According to r²SCAN+rVV10 with HSE06 band edges, a Mo (110) coating on Y2SiO5 (−111) (X2 oxyorthosilicate structure) has an electron barrier of 2.41 eV.
At the r²SCAN+rVV10 with HSE06 band edges level, hexagonal ZrB2 (11-20) on tetragonal Ag2BaGeS4 (100) (remark: this method failed a lab check: a barrier's change between two metals on one substrate) shows an electron barrier of 1.07 eV and a hole barrier of 0.56 eV.
According to r²SCAN+rVV10 with HSE06 band edges, Ta(110) on Al-ended LiAlO2(101) (γ-LiAlO2 structure) has an electron barrier of 2.60 eV.
At the r²SCAN+rVV10 with HSE06 band edges level, a Cr (110) coating on YF3 (111) (β-YF3 structure) shows an electron barrier of 3.58 eV.
At the r²SCAN+rVV10 with HSE06 band edges level, monoclinic NbSb2 (10-1) on X1-La2SiO5 (10-1) (remark: this method failed a lab check: a barrier's change between two metals on one substrate) shows an electron barrier of 3.53 eV and a hole barrier of 2.71 eV.
According to r²SCAN+rVV10 with HSE06 band edges, the VTe2/1L ZrS2 junction (remark: this method failed a lab check: a barrier's change between two contacts, against spectra) has an electron barrier of 0.281 eV and a hole barrier of 1.705 eV.
At the r²SCAN+rVV10 with HSE06 band edges level, orthorhombic Co2Si (001) on hexagonal AlN (11-20) (remark: this method failed a lab check: a barrier's change between two metals on one substrate) shows an electron barrier of 2.82 eV and a hole barrier of 2.83 eV.
According to r²SCAN+rVV10 with HSE06 band edges, tetragonal MoO2 (100) on tetragonal Ba4As2O (101) (remark: this method failed a lab check: a barrier's change between two metals on one substrate) has an electron barrier of 1.02 eV and a hole barrier of 0.12 eV.
According to r²SCAN with HSE06 band edges, Ta5Si3 on top of AlN (000-1) (remark: this method failed its lab check) has an electron barrier of 2.15 eV and a hole barrier of 3.45 eV.
According to r²SCAN with HSE06 band edges, NiSi2 on top of Cd2SeTe (110) (remark: this method failed a lab check: a barrier's change between two contacts on one III–V crystal; this method failed a lab check: a barrier's change between two nitrides or other such compounds on Si or Ge) has an electron barrier of 0.10 eV and a hole barrier of 1.00 eV.
At the r²SCAN with HSE06 band edges level, ScIr2 on top of AlN (000-1) (remark: this method failed its lab check) shows an electron barrier of 2.04 eV and a hole barrier of 3.57 eV.
According to r²SCAN with hybrid band edges, GaN covered by a-Be0.8Si0.2O1.2 (remark: a learned potential made the glass; this method failed a lab check: barrier for electrons) has an electron barrier of 3.382 eV.